Simulation summary

α-cristobalite SiO2(101) with 4.9 single silanols per nm², band of the symmetric C-H stretch of CH3 bonded to N (6 modes per cell) at the reacting site after the step O-H* + HfCp(NMe2)3 → O-Hf(NMe2)3* + CpH, 1.6 nm² cell | r²SCAN+rVV10 (remark: such values missed their lab check in r2SCAN+rVV10; the product may have lower forms) | harmonic wavenumber (intensity-weighted mean) 2940 cm-1 | anharmonic wavenumber (Morse estimate) 2807 cm-1 | harmonic wavenumber with D in place of H 2113 cm-1